Simulation summary

r2SCAN+rVV10 gives C₉H₁₁Cd₂NO₁₃(001) in P1̄, no. 2 (terminated by H over 2 H (out of H₂O), half a layer of H, O (out of H₂O), O, HO and Cd) a surface formation energy of 0.49 J/m².